## ordered ZnSe0.75Te0.25 (space group R3m)
DFT (PBEsol) results
mean electron mass: 0.08 electron masses

## NaCuHgSiS4 (space group I-4)
HISS results
mean electron mass: 0.25 electron masses

## Rb2KIrBr6 (space group Fm-3m)
AM05 results
mean electron mass: 0.60 electron masses

## Tl2MgGeS4 (space group I-42m)
HSE06 hybrid DFT results
mean electron mass: 0.31 electron masses

## BeZnS2 (space group Cm)
GLLB-SC results
mean electron mass: 0.43 electron masses

## HgCd2Zn3Te6 (space group P3m1)
mTASK results
mean electron mass: 0.12 electron masses

## Al5PAs3Sb (space group Imm2)
vdW-DF results
remark: doubtful
mean electron mass: 0.39 electron masses

## MgPb2ZnSe4 (space group P-42m)
DFT (PBEsol) results
mean electron mass: 0.28 electron masses